DFT results

According to r2SCAN meta-GGA, C on Ba's site in rhombohedral BaTiO3 (space group R3m) has a distance from the C atom to its nearest neighbour, O (charge +2) of 1.29 Å, a displacement of the C atom from the lattice site (charge +2) of 1.73 Å, a distance from the C atom to its nearest neighbour, O (charge 0) of 1.37 Å and a displacement of the C atom from the lattice site (charge 0) of 1.33 Å.